First-principles data

## wurtzite AlN alloyed with Gd at 4.17% of the cation sites, fully relaxed Al46Gd2N48 supercell, one special quasi-random structure
DFT (LDA) results
remark: the same calculation in HSE06 missed its lab check; 4f levels left out
theoretical bandgap (counting any defect levels): 4.07 eV

## H/Si(001)-(2×1) with one Sb atom at the nearest like surface site not directly bonded to the active site, reaction H* + H* → H2(g) (recombinative desorption) at neighbouring atoms of two dimers in one row (Si-H and Si-H), Sb with no H attached, in-plane cell area 2.36 nm2
transition-state theory on r2SCAN+rVV10 results
remark: this method missed its lab check on barriers
log10(k/s⁻¹) at 400 °C: -3.1
log10(k/s⁻¹) at 600 °C: 0.9
log10(k/s⁻¹) at 800 °C: 3.4
log10(k/s⁻¹) at 1000 °C: 5.1